C3Hf2Zr [P-3m1] / DFT (PBE) / density of states within about 0.2 eV of the Fermi level 0.143 states/eV per atom
NbO6Pb2Zr [P4mm] / TPSS / density of states within about 0.2 eV of the Fermi level 0.266 states/eV per atom
AsCrCuI [R3m], +1% biaxial strain in the (0001) plane / DFT (PBE) / density of states within about 0.2 eV of the Fermi level 0.230 states/eV per atom / mean Fermi velocity 2.128 10⁵ m/s / spin polarisation near the Fermi level 99.82 % / largest spin moment on one atom 3.145 μB / energy relative to the unstrained cell 0.831 meV/atom / mean in-plane stress, positive in tension 0.553 GPa
S6SnTiV, isolated sheet, +1% biaxial strain in its plane / r2SCAN meta-GGA / density of states within about 0.2 eV of the Fermi level 0.243 states/eV per atom / spin polarisation near the Fermi level 89.32 % / largest spin moment on one atom 0.946 μB
CoFeNi2 [P-3m1] / r2SCAN meta-GGA / density of states within about 0.2 eV of the Fermi level 0.910 states/eV per atom / mean Fermi velocity 3.325 10⁵ m/s / spin polarisation near the Fermi level -70.55 % / largest spin moment on one atom 2.853 μB
CsCl-type HgLi / WC / density of states within about 0.2 eV of the Fermi level 0.313 states/eV per atom / mean Fermi velocity 11.63 10⁵ m/s
S2Se2SnV [P3m1], -4.5% uniaxial strain along [1-100], other dimensions held / optB88-vdW / density of states within about 0.2 eV of the Fermi level 0.324 states/eV per atom / spin polarisation near the Fermi level 60.86 % / largest spin moment on one atom 1.150 μB
Ag2Cu3NiSn2 [Pm], -1.5% uniaxial strain along [010] / DFT (PBE) / density of states within about 0.2 eV of the Fermi level 0.407 states/eV per atom / energy relative to the unstrained cell 0.774 meV/atom / uniaxial stress, positive in tension -1.075 GPa
Fe3Mn [P4/mmm], -2% biaxial strain in the (110) plane / DFT (PBE) / density of states within about 0.2 eV of the Fermi level 1.091 states/eV per atom / mean Fermi velocity 2.644 10⁵ m/s / spin polarisation near the Fermi level 47.48 % / largest spin moment on one atom 2.147 μB / energy relative to the unstrained cell 6.878 meV/atom / mean in-plane stress, positive in tension -4.819 GPa
Br2MoN2Te [P-6m2] / WC (remark: doubtful) / density of states within about 0.2 eV of the Fermi level 0.474 states/eV per atom / largest spin moment on one atom 0.004 μB
ordered Si0.5Ge0.25Sn0.25 [P3m1] / DFT-LDA / density of states within about 0.2 eV of the Fermi level 0.187 states/eV per atom
TiAs [P63/mmc], started as P63/mmc / r2SCAN meta-GGA / density of states within about 0.2 eV of the Fermi level 0.467 states/eV per atom / shear modulus (Hill average) 80.27 GPa / Young's modulus (Hill average) 198.9 GPa / elastic constant C11 202.7 GPa / elastic constant C12 75.81 GPa / elastic constant C13 92.90 GPa
C4Ta2TiV [P2/m], -2% biaxial strain in the (010) plane / DFT (PBEsol) / density of states within about 0.2 eV of the Fermi level 0.397 states/eV per atom / energy relative to the unstrained cell 18.23 meV/atom / mean in-plane stress, positive in tension -14.20 GPa
O3Sb2 [P4_2/mcm] / rSCAN (remark: doubtful) / density of states within about 0.2 eV of the Fermi level 0.059 states/eV per atom
Ag3Li3Sn2 [Pmm2] / PBE+SOC (remark: doubtful) / density of states within about 0.2 eV of the Fermi level 0.274 states/eV per atom
GaPd2 [P-62m] / r2SCAN meta-GGA / density of states within about 0.2 eV of the Fermi level 0.438 states/eV per atom
ordered SnS0.5Se0.25Te0.25 [Pm], on the lattice of Ge4S2SeTe / DFT-LDA (remark: doubtful) / density of states within about 0.2 eV of the Fermi level 0.077 states/eV per atom
C3NNb4 [Pm-3m], on the lattice of Zr4C3N / DFT (PBE) (remark: doubtful) / density of states within about 0.2 eV of the Fermi level 0.450 states/eV per atom
ordered Zr0.5Ti0.5VSi2 [Pmmm] / DFT (PBE) / density of states within about 0.2 eV of the Fermi level 0.561 states/eV per atom
MoP3TaW [Cm] / PBEsol+SOC / density of states within about 0.2 eV of the Fermi level 0.500 states/eV per atom
AsFRh [P3m1], at 2 GPa / DFT-LDA / density of states within about 0.2 eV of the Fermi level 0.832 states/eV per atom / mean Fermi velocity 2.457 10⁵ m/s
TaC [F-43m] / DFT (PBEsol) / density of states within about 0.2 eV of the Fermi level 0.362 states/eV per atom / mean Fermi velocity 6.925 10⁵ m/s
O2P2VY2 [P-6m2], at 2.5 GPa / DFT (PBEsol) (remark: doubtful) / density of states within about 0.2 eV of the Fermi level 0.358 states/eV per atom
ordered ZrS0.5SeTe0.5, isolated sheet, +1% biaxial strain in its plane / DFT (PBEsol) (remark: doubtful) / density of states within about 0.2 eV of the Fermi level 0.111 states/eV per atom
MoNbS4 [P2/m] / PBE+D3(BJ) / density of states within about 0.2 eV of the Fermi level 0.509 states/eV per atom
hexagonal MoP / DFT-LDA / density of states within about 0.2 eV of the Fermi level 0.371 states/eV per atom / mean Fermi velocity 6.493 10⁵ m/s
Mn6PdRu [P-6m2] / SCAN / density of states within about 0.2 eV of the Fermi level 1.093 states/eV per atom
antiperovskite InLa3N [Pm-3m] / TPSS / density of states within about 0.2 eV of the Fermi level 0.507 states/eV per atom
Ge2VZr [Cmmm], at 5 GPa / r2SCAN meta-GGA / density of states within about 0.2 eV of the Fermi level 0.544 states/eV per atom / mean Fermi velocity 3.751 10⁵ m/s
HgVZr [I4mm] / DFT (PBEsol) / density of states within about 0.2 eV of the Fermi level 1.060 states/eV per atom / mean Fermi velocity 2.775 10⁵ m/s
BaNbPO2 [P4/mmm] / r2SCAN meta-GGA / density of states within about 0.2 eV of the Fermi level 0.223 states/eV per atom / shear modulus (Hill average) 75.71 GPa / Young's modulus (Hill average) 190.9 GPa / elastic constant C11 248.9 GPa / elastic constant C12 132.8 GPa / elastic constant C13 48.45 GPa
ordered W0.875Mo0.125 [C2/m] / AM05 / density of states within about 0.2 eV of the Fermi level 0.484 states/eV per atom